Simulation summary

According to MACE-MPA-0 (machine-learned potential), tetragonal Hg2Zn2SeTe3 (P-4m2, #115) has a Hill-averaged shear modulus G_H of 16.54 GPa, a Young's modulus (Voigt–Reuss–Hill average) of 43.79 GPa, an elastic constant C11 of 68.33 GPa, an elastic constant C12 of 21.20 GPa, an elastic constant C13 of 35.20 GPa and an elastic constant C33 of 53.61 GPa.